Computed values

r²SCAN-L run on Pd₂Yb in No. 227 finished: formation energy per atom = -0.86 eV atom⁻¹
DFT (PBEsol) run on Hf2VSn in P4/mmm finished: formation energy per atom = -0.19 eV atom⁻¹